First-principles data

When Cu Σ11(113) GB + Si_Cu at the loose site is calculated with PET-MAD (a learned potential), the segregation energy per defect is 0.292 eV, the boundary energy is 0.786 J/m² and the excess volume is 1.24 Å. When a (10-14) grain boundary in Ru with vacancies at both the loose site and the tight site is calculated with r²SCAN (on a learned potential's structure, coarse mesh), the segregation energy per defect is -1.50 eV and the boundary energy is 3.47 J/m². When a (10-13) grain boundary in Ru with C in hole 1 and C in hole 2 and O in hole 3 is calculated with PET-MAD (a learned potential), the segregation energy per defect is -0.383 eV, the boundary energy is -0.203 J/m² and the excess volume is 0.785 Å. We ran PET-MAD (a learned potential) on the Rh Σ19(331) GB with P_Rh at the tight site and found that its segregation energy per defect is -0.633 eV and its excess volume is 1.08 Å. We ran PET-MAD (a learned potential) on a Σ13(510) grain boundary in Cu with O for its roomy atom and O for its tight atom and found that its segregation energy per defect is -0.807 eV and its excess volume is 1.01 Å. We ran PET-MAD (a learned potential) on the B-decorated Ru (10-11) grain boundary (interstitial sites 2 and 3 occupied) and found that its segregation energy per defect is -1.05 eV and its excess volume is 1.02 Å. When a (100) twist grain boundary (Σ = 5) in copper with a monovacancy on the large-volume site is calculated with PET-MAD (a learned potential), the segregation energy per defect is -0.714 eV, the boundary energy is 1.06 J/m² and the excess volume is 0.429 Å. When a Σ7 twist (0001) grain boundary in Ru with O in hole 1, in a 2-fold cell is calculated with PET-MAD (a learned potential), the segregation energy per defect is -1.13 eV and the excess volume is 0.171 Å. When a Σ7(123) grain boundary in Cu with C at interstitial site 1 and C substituted at the tight site is calculated with r²SCAN (on a learned potential's structure, mesh ang: 32), the segregation energy per defect is -1.20 eV and the boundary energy is -0.635 J/m². We ran PET-MAD (a learned potential) on a (10-14) grain boundary in ruthenium with fluorine occupying interstitial position 2 and found that its segregation energy per defect is -2.76 eV, its boundary energy is -0.0438 J/m² and its excess volume is 0.506 Å. When a Σ13(510) W grain boundary with P at interstitial site 1 is calculated with PET-MAD (a learned potential), the segregation energy per defect is -3.39 eV and the excess volume is 0.516 Å. We ran PET-MAD (a learned potential) on Cu Σ3(111) with substitutional S at one expanded GB site in a cell of 5 times the boundary area and found that its segregation energy per defect is -0.0290 eV, its boundary energy is 0.00470 J/m² and its excess volume is 0.489 Å.